Ta2CrMn in P4/mmm by r2SCAN => density 13.54 g/cm³, mean distance to the nearest neighbour 2.650 Å, lattice constant a 3.059 Å, lattice constant c 6.145 Å, mean distance from the Mn site to its 8 nearest neighbours 2.647 Å
GeTa3C3Sn in Amm2, orthorhombic by r2SCAN => density 9.494 g/cm³, mean distance to the nearest neighbour 2.163 Å, lattice constant a 3.459 Å, lattice constant b 7.421 Å, lattice constant c 10.50 Å, mean distance from the Ta site to its first shell of neighbours 2.091 Å
magnesium carbodiimide in I-42d, tetragonal by r2SCAN => density 1.936 g/cm³, mean distance to the nearest neighbour 1.427 Å, lattice constant a 8.896 Å, lattice constant c 5.576 Å, shortest distance from Mg to another atom 2.040 Å
La3As2P in P-3m1, trigonal by r2SCAN => density 5.667 g/cm³, mean distance to the nearest neighbour 3.071 Å, lattice constant a 4.354 Å, lattice constant c 10.67 Å, mean distance from the P site to its 6 nearest neighbours 3.051 Å
magnesium molybdate in C2/c, monoclinic by r2SCAN+rVV10 => density 4.388 g/cm³, mean distance to the nearest neighbour 1.835 Å, lattice constant a 6.279 Å, lattice constant b 12.01 Å, lattice constant c 4.829 Å, β of the conventional cell 130.0 °
BaB2SiTe6 in P1, triclinic by HSE06 => density 5.409 g/cm³, mean distance to the nearest neighbour 2.432 Å, lattice constant a 6.676 Å, lattice constant b 6.768 Å, lattice constant c 6.876 Å, mean distance from the Te site to its 2 nearest neighbours 2.358 Å
YGaCO in P6_3mc, hexagonal by r2SCAN => density 5.670 g/cm³, mean distance to the nearest neighbour 2.056 Å, lattice constant a 3.472 Å, lattice constant c 10.47 Å, mean distance from the Ga site to its first shell of neighbours 1.920 Å
L12 zirconium trialuminide in Pm-3m, cubic by PBEsol => density 4.245 g/cm³, mean distance to the nearest neighbour 2.877 Å, lattice constant a 4.069 Å, mean distance from the Al site to its 12 nearest neighbours 2.877 Å [lab value: a = 4.073 Å (L1_2, metastable cubic phase); ZrAl3 (I4/mmm): density 4.098 g/cm³ (X-ray density)]
W3Mo3Al2C4 in P-3m1, trigonal by r2SCAN => density 10.48 g/cm³, mean distance to the nearest neighbour 2.230 Å, lattice constant a 3.049 Å, lattice constant c 18.54 Å, mean distance from the W site to its first shell of neighbours 2.143 Å
PS2 in C2/m, monoclinic by r2SCAN+D3(BJ) => density 2.583 g/cm³, mean distance to the nearest neighbour 2.091 Å, lattice constant a 13.93 Å, lattice constant b 3.539 Å, lattice constant c 11.15 Å, β of the conventional cell 117.2 °
Ca2LaNbO6 in I4/m, tetragonal by HSE06 => density 4.700 g/cm³, mean distance to the nearest neighbour 2.115 Å, lattice constant a 5.832 Å, lattice constant c 8.476 Å, mean distance from the Ca site to its 8 nearest neighbours 2.720 Å
strontium pyrotantalate in C2/m, monoclinic by r2SCAN => density 5.498 g/cm³, mean distance to the nearest neighbour 1.969 Å, lattice constant a 6.823 Å, lattice constant b 10.35 Å, lattice constant c 5.674 Å, β of the conventional cell 102.0 °
TiVCr4 in F-43m, cubic by r2SCAN => density 6.649 g/cm³, mean distance to the nearest neighbour 2.519 Å, lattice constant a 6.742 Å, mean distance from the V site to its 16 nearest neighbours 2.826 Å
ZnPd2In in P4/mmm, tetragonal by PBEsol => density 10.55 g/cm³, mean distance to the nearest neighbour 2.747 Å, lattice constant a 4.133 Å, lattice constant c 3.620 Å, mean distance from the Pd site to its 12 nearest neighbours 2.806 Å
stannic fluoride in I-43m, cubic by HSE06+D3 => density 4.676 g/cm³, mean distance to the nearest neighbour 1.907 Å, mean distance from the Sn site to its 4 nearest neighbours 1.907 Å [lab value: SnF4 (I4/mmm): density 4.78 g/cm³ (292 K)]
ordered InP0.5As0.5 in Pmc2_1, orthorhombic by r2SCAN => density 5.143 g/cm³, mean distance to the nearest neighbour 2.579 Å, lattice constant a 4.240 Å, lattice constant b 7.340 Å, lattice constant c 6.961 Å, mean distance from the In site to its 4 nearest neighbours 2.601 Å
BaSr2GaO in P4/mmm, tetragonal by r2SCAN => density 4.637 g/cm³, mean distance to the nearest neighbour 2.803 Å, lattice constant a 5.116 Å, lattice constant c 5.449 Å, mean distance from the Ga site to its 12 nearest neighbours 3.697 Å
MgO2 in Pa-3, +3% uniaxial strain along [001] by HSE06 => density 3.257 g/cm³, mean distance to the nearest neighbour 1.667 Å, shortest distance from Mg to its first shell of neighbours 2.075 Å, longest distance from Mg to its first shell of neighbours 2.134 Å, mean transverse strain -0.651 % [lab value: unstrained MgO2 (Pa-3): density 3.3 g/cm³]
ZrRuS in F-43m by r2SCAN => density 7.112 g/cm³, mean distance to the nearest neighbour 2.572 Å, lattice constant a 5.939 Å, mean distance from the S site to its 4 nearest neighbours 2.572 Å
RhSbS in P2_13, cubic by r2SCAN => density 7.628 g/cm³, mean distance to the nearest neighbour 2.481 Å, lattice constant a 6.069 Å, mean distance from the Rh site to its 6 nearest neighbours 2.530 Å [lab value: density 7.79 g/cm³ (pyrite type, 298 K, ordered, X-ray density), a = 6.027 Å (pyrite type, 298 K, ordered)]
TiMoHfC3 in P3m1, trigonal by r2SCAN => density 7.249 g/cm³, mean distance to the nearest neighbour 2.056 Å, lattice constant a 3.484 Å, mean distance from the Hf site to its 4 nearest neighbours 2.160 Å
Sc4Se4TeS in C2/m, monoclinic by r2SCAN => density 4.333 g/cm³, mean distance to the nearest neighbour 2.675 Å, lattice constant a 6.630 Å, lattice constant b 12.04 Å, lattice constant c 6.635 Å, β of the conventional cell 108.4 °
YGaGe2 in P4/mmm, tetragonal by r2SCAN => density 6.425 g/cm³, mean distance to the nearest neighbour 3.018 Å, lattice constant a 4.312 Å, lattice constant c 4.224 Å, mean distance from the Ge site to its 12 nearest neighbours 3.028 Å
Li4MgN2 in R-3m, rhombohedral by r2SCAN => density 1.766 g/cm³, mean distance to the nearest neighbour 2.026 Å, lattice constant a 3.613 Å, lattice constant c 19.99 Å, mean distance from the Mg site to its 2 nearest neighbours 1.964 Å
Ba2La2InGa3Al4 in I4mm, tetragonal by PBEsol => density 5.226 g/cm³, mean distance to the nearest neighbour 2.902 Å, lattice constant a 6.292 Å, lattice constant c 15.80 Å, mean distance from the La site to its 8 nearest neighbours 3.234 Å
Ba2Cu3Se5 in Cmmm by PBEsol => density 5.445 g/cm³, mean distance to the nearest neighbour 2.538 Å, lattice constant a 4.826 Å, lattice constant b 24.52 Å, lattice constant c 4.434 Å, mean distance from the Se site to its first shell of neighbours 2.404 Å
Y2SSe2 in Immm by r2SCAN => density 4.378 g/cm³, mean distance to the nearest neighbour 2.798 Å, lattice constant a 3.986 Å, lattice constant b 5.672 Å, lattice constant c 12.34 Å, mean distance from the Y site to its 6 nearest neighbours 2.820 Å
BiAlSe3 in R3m, rhombohedral by r2SCAN+D3(BJ) => density 6.321 g/cm³, mean distance to the nearest neighbour 2.671 Å, lattice constant a 3.864 Å, lattice constant c 28.83 Å, mean distance from the Al site to its 6 nearest neighbours 2.630 Å
Ti6Zn2As in P-62m, hexagonal by r2SCAN => density 5.605 g/cm³, mean distance to the nearest neighbour 2.636 Å, lattice constant a 7.153 Å, lattice constant c 3.296 Å, mean distance from the Zn site to its 9 nearest neighbours 2.713 Å
HfNbPd in P4/nmm, tetragonal by r2SCAN => density 11.55 g/cm³, mean distance to the nearest neighbour 2.759 Å, lattice constant a 3.416 Å, lattice constant c 9.310 Å, mean distance from the Pd site to its 14 nearest neighbours 3.030 Å
LaNiGa5 in P4/mmm, tetragonal by r2SCAN => density 6.926 g/cm³, mean distance to the nearest neighbour 2.669 Å, lattice constant a 4.326 Å, lattice constant c 6.998 Å, mean distance from the Ni site to its 8 nearest neighbours 2.514 Å
LiGaSeS in I2_12_12_1, orthorhombic by HSE06 => density 3.602 g/cm³, mean distance to the nearest neighbour 2.363 Å, lattice constant a 5.654 Å, lattice constant b 5.783 Å, lattice constant c 10.59 Å, mean distance from S to its 4 nearest neighbours 2.374 Å